First-principles data

At the DFT (LDA) level, As substituting for Mn in L12 MnPt3 (Pm-3m) (1 in 8) shows a density of electronic states g(E) within roughly 0.4 eV on either side of the Fermi level of 0.864 states/eV per atom, a spin polarization near EF of 30.99 %, a total spin magnetic moment of the cell of 29.53 μ_B and a largest on-site spin moment of 3.644 μ_B.

According to DFT (r2SCAN), a (1 0 0)-oriented surface of LaAgGa2Al (I-4m2) (6.4 Å film) has a mean distance to the closest neighbouring atom of 2.701 angstrom, a vertical distance between the film's topmost and bottommost nuclei of 4.838 angstrom and a minimum interatomic distance of 2.437 angstrom.

At the AM05 level, Sc substituting for Ti in TiMnFe4 (F-43m) (1 in 4) (remark: doubtful: it includes the strain energy of another functional's geometry) shows a ΔE_sub of 0.31 eV.

At the DFT (r2SCAN) level, a neutral vacant tellurium site (Va_Te) (site 2 of 2) in Y8As3Te4Se (R-3m) (32-atom cell) shows a density of electronic states g(E) within roughly 0.4 eV on either side of the Fermi level of 0.398 states/eV per atom.

According to HSE12s, a (10-10)-oriented surface of ScPt3Al2 (P6_3/mmc) (11.1 Å film) has a density of electronic states g(E) within roughly 0.2 eV on either side of the Fermi level of 0.451 states/eV per atom.

According to LDA+U, gold replacing magnesium (Au_Mg) in MgTiF6 (R-3) (1 in 4) has a total spin magnetic moment of the cell of 1 μ_B and a largest on-site spin moment of 0.636 μ_B.

According to r²SCAN+SOC, a (1 0 0)-oriented surface of SrIn2I4 (C2/m) (6.1 Å film) has an electron affinity of 3.08 eV.

According to DFT (r2SCAN), a (1 0 1)-oriented surface of Ca2ScPd3 (P4/mmm) (9.6 Å film) has a work function φ of 3.27 eV.

According to DFT (PBEsol), a neutral Se vacancy (site 4 of 5) in Pb2Sn4Se5Te (P3m1) (36-atom cell, from the pure elements) has a ΔEf of 2.03 eV.

At the hybrid DFT (HSE06) level, a (10-10) surface slab of VNi3 (about 8 Å thick, with Cu for the outermost Ni) shows a density of electronic states g(E) within roughly 0.2 eV on either side of the Fermi level of 0.434 states/eV per atom.

At the DFT (r2SCAN) level, a (1 0 0)-oriented surface of CuNiO2 (C2/m) (12.1 Å film) (remark: doubtful) shows a largest on-site spin moment of 1.558 μ_B, a density of electronic states g(E) within roughly 0.2 eV on either side of the Fermi level of 0.209 states/eV per atom and a spin polarization near EF of -28.94 %.

At the hybrid DFT (HSE06) level, niobium replacing titanium (Nb_Ti) in TiSi3C4 (Amm2) (1 in 6) (remark: doubtful: a missing or small moment may come from starting with too little spin, or none) shows a computed width of the largest electronic gap close to EF of 2.230 eV and a computed occupied-unoccupied gap of 0.000 eV.

At the r²SCAN+rVV10 level, the (110) surface of Mg3PdAu (Cmcm) (9.0 Å film) (remark: doubtful) shows a density of electronic states g(E) within roughly 0.2 eV on either side of the Fermi level of 0.399 states/eV per atom.

At the DFT (PBEsol) level, a (0001)-oriented surface of Co2Ga2Sn (P-3m1) (14.6 Å film) shows a density of electronic states g(E) within roughly 0.2 eV on either side of the Fermi level of 0.756 states/eV per atom.

According to hybrid DFT (HSE06), a (1 0 0)-oriented surface of CoAu3Cu2Sn6 (C2/m) (19.4 Å film) has a density of electronic states g(E) within roughly 0.2 eV on either side of the Fermi level of 0.356 states/eV per atom.

According to AM05, In5N2PAs2 (Cm) has a density of electronic states g(E) within roughly 0.4 eV on either side of the Fermi level of 0.045 states/eV per atom.